When cubic RbAg₃HfSe₄ [P4̄3m] is calculated with r2SCAN+rVV10, the distance to the next valence band is 0.00 eV.
We ran r²SCAN on ZrO2 [Pbca] and found that its distance to the next valence band is 0.05 eV.
When orthorhombic Li₃IO₄ [Pmn2₁] is calculated with r²SCAN, the distance to the next valence band is 0.00 eV.
When orthorhombic Na₂TeO₄ [Pbcn] is calculated with r²SCAN, the distance to the next valence band is 0.00 eV.
We ran r²SCAN on orthorhombic SrAl₂SiO₃N₂ [P2₁2₁2₁] and found that its distance to the next valence band is 0.00 eV.
When Ba5Au2O8 [I4/mmm] is calculated with r²SCAN, the distance to the next valence band is 0.00 eV.
We ran r2SCAN+rVV10 on monoclinic In₂GeTe₆ [C2/c] and found that its distance to the next valence band is 0.10 eV.
We ran r²SCAN on tetragonal Li₂AcInO₄ [I4̄2m] and found that its distance to the next valence band is 0.00 eV.
We ran r²SCAN on cubic FrZnF₃ [Pm3̄m] and found that its distance to the next valence band is 0.00 eV.
When half-Heusler TaPtGa is calculated with r²SCAN, the distance to the next valence band is 0.00 eV.
We ran r2SCAN+U on monoclinic Li₄NiGeO₆ [C2] and found that its distance to the next valence band is 0.17 eV.
When monoclinic CsNaYCl₅ [C2/c] is calculated with r2SCAN+rVV10, the distance to the next valence band is 0.00 eV.
When TlNO₃-II is calculated with r²SCAN, the distance to the next valence band is 0.00 eV.
We ran r²SCAN on triclinic Ti₂O(PO₄)₂ [P1̄] and found that its distance to the next valence band is 0.12 eV.
When HgCd4S5 [R3m] is calculated with r2SCAN+rVV10, the distance to the next valence band is 0.00 eV.
When Ba2NbO(PO4)2F [P21] is calculated with r²SCAN, the distance to the next valence band is 0.00 eV.